First-principles data

## tetragonal Pt4Pd4Zn in I4/mmm, tetragonal
PET-OMat-S (machine-learned potential) results
bulk modulus: 191 GPa

## V4AlS8 in F-43m, Se substituting for S (4-fold site), 1 in 16
MACE-MPA-0 (machine-learned potential) results
substitution energy: 0.35 eV

## Cu2CdSnS3Se in Cm, Sb substituting for Sn, 1 in 4
r2SCAN+D3(BJ) results
substitution energy: 1.45 eV

## LuB2C in Pbam, (010) surface, 13.5 Å film
vdW-DF-C09 results
remark: doubtful: it includes the strain energy of another functional's geometry
surface energy: 3.71 J/m²